Calculated properties

compound & space group & case & functional & result \\
\hline
WMoS2Te2 & - & sheet, +1.2% biaxial strain in its plane & PBEsol & calculated energy gap 1.27 eV \\
W₂Se₃Te & No. 156 & P3m1 order with 15% unlike pairs & rev-vdW-DF2 & E − E(P3m1 order, 6% unlike pairs) -0.075 meV atom⁻¹ \\